First-principles data

Calculations on Hg8MoP15 (Cm, no. 8) with r2SCAN+rVV10 yield a volume of 21.4 Å³ per atom. Calculations on ZnZr6N4 (Cmcm) with DFT-r2SCAN yield a volume of 14.3 Å³ per atom. Calculations on NbB2 (P-3m1, no. 164) with DFT-r2SCAN yield a volume of 9.9 Å³ per atom. With DFT-r2SCAN, we obtain for KLiBaCaH6 (F-43m) a volume of 15.0 Å³ per atom. With DFT-r2SCAN, we obtain for V26RuN27 (P-6m2, no. 187) a volume of 8.5 Å³ per atom. Calculations on GaNaGe (P4/nmm, no. 129) with r2SCAN+rVV10 yield a volume of 21.1 Å³ per atom. Calculations on Ag10LaBa (Pmmm, no. 47) with DFT-r2SCAN yield a volume of 22.0 Å³ per atom. Calculations on V7RbO16 (P1, no. 1) with DFT-r2SCAN yield a volume of 14.2 Å³ per atom. Calculations on Sn2MgAg2Cl8 (C2/m, no. 12) with r2SCAN+rVV10 yield a volume of 25.4 Å³ per atom. With DFT-r2SCAN, we obtain for Ru3B (P6322, no. 182) a volume of 12.3 Å³ per atom. With DFT-r2SCAN, we obtain for Ti4CoBe3 (R-3m) a volume of 12.9 Å³ per atom. With DFT-PBEsol, we obtain for Co3NaO6 (C2/m, no. 12) a volume of 11.2 Å³ per atom. Calculations on AgMo3O10 (P2/c) with DFT-HSE06 yield a volume of 14.3 Å³ per atom. With DFT-r2SCAN, we obtain for WTi7Hf3MnO24 (P1, no. 1) a volume of 11.6 Å³ per atom. Calculations on L12 NbCo3 (Pm-3m) with DFT-r2SCAN yield a volume of 11.9 Å³ per atom. With DFT-r2SCAN, we obtain for Hf4O10C (P-1, no. 2) a volume of 11.5 Å³ per atom.